BaTi$_3$Nb$_4$O$_{17}$ (Cmcm) | HSE06 | calculated VBM–CBM gap 3.84 eV
CsRb$_3$K$_4$Br$_8$ (R-3m) | r2SCAN+rVV10 shifted to the HSE06 gap | long-wavelength index of refraction 1.61 | electronic contribution to the dielectric constant 2.59 | real refractive index (589 nm) 1.63 | long-wavelength Δn 0.002 | birefringence Δn at 589 nm 0.002 | V$_d$ 38
manganese(IV) sulfate (Mn(SO$_4$)$_2$) (C2/m) | r2SCAN+U+rVV10 shifted to the HSE06 gap | long-wavelength index of refraction 1.96 | electronic contribution to the dielectric constant 3.85 | real refractive index (589 nm) 2.09 | long-wavelength Δn 0.433 | birefringence Δn at 589 nm 0.620 | V$_d$ 7.5
Sr2Au5Ga2 (P4/mmm) | r2SCAN | Au 5d electron count per atom (filled states) 9.7 | centroid of the occupied Au 5d PDOS (E$_F$ = 0) -4.75 eV | Ga 4s electron count per atom (filled states) 1.3 | centroid of the occupied Ga 4s PDOS (E$_F$ = 0) -7.00 eV | Ga 4p electron count per atom (filled states) 2.7 | centroid of the occupied Ga 4p PDOS (E$_F$ = 0) -3.40 eV